Calculated properties

Gd2AlGe2 [C2/c]; r2SCAN; principal EFG component Vzz at the Gd site: -2.77 ×10²¹ V/m²; asymmetry parameter η of the Gd EFG tensor: 0.70; magnitude of the Gd quadrupole coupling constant: 85.2 MHz; position of the highest-frequency peak in the gadolinium NQR spectrum: 45.9 MHz; principal EFG component Vzz at the Al site: -1.18 ×10²¹ V/m²; asymmetry parameter η of the Al EFG tensor: 0.94
BaAg2SbSe4 [I222]; r2SCAN+rVV10; principal EFG component Vzz at the Ag site: -13.2 ×10²¹ V/m²; asymmetry parameter η of the Ag EFG tensor: 0.43; principal EFG component Vzz at the Ba site: -2.17 ×10²¹ V/m²; asymmetry parameter η of the Ba EFG tensor: 0.74; magnitude of the Ba quadrupole coupling constant: 12.4 MHz; position of the highest-frequency peak in the barium NQR spectrum: 6.74 MHz